- AlN(000-1) with a HfRu overlayer: r²SCAN interfacial energy 2.61 J/m^2
- P63/mmc BN(0001) on monolayer MoSe2: r2SCAN+rVV10 (remark: an idealized interface; this method failed its lab check) inverse interfacial capacitance density at fixed ionic positions 8.6 m²/F, excess equivalent oxide thickness Δteq at fixed ionic positions 3.0 Å
- InP(110) with a PdSn overlayer: r2SCAN with HSE06 band edges (remark: this method failed its lab check) n-SBH 0.60 eV, p-SBH 0.73 eV
- monoclinic ZrTe3(001) contact on orthorhombic Sb2Se3(100): r2SCAN+rVV10 with HSE06 band edges (remark: this method failed a lab check: a barrier's change between two metals on one substrate) n-SBH 0.88 eV, p-SBH 0.46 eV
- cubic AlP(110)/tetragonal ZnSnP2(110) heterojunction, coincidence cell 4: r2SCAN+rVV10 (remark: this method missed its lab check) barrier height for holes going from AlP to ZnSnP2 -0.84 eV, barrier height for electrons going from ZnSnP2 to AlP -0.25 eV
- single-layer MoS2–Zr0.1Ge0.9O2 interface: r²SCAN (remark: a learned potential made the glass; this method failed its lab check) dielectric film density 3.614 g/cm³, electronic dielectric constant of the gate insulator 2.650
- monoclinic TiO(20-1) contact on chalcopyrite CuAlTe2(110): r2SCAN+rVV10 with HSE06 band edges (remark: this method failed a lab check: a barrier's change between two metals on one substrate) n-SBH 1.38 eV, p-SBH 0.73 eV
- TiN(001)/KCl(001): r2SCAN+rVV10 with HSE06 band edges n-SBH 1.77 eV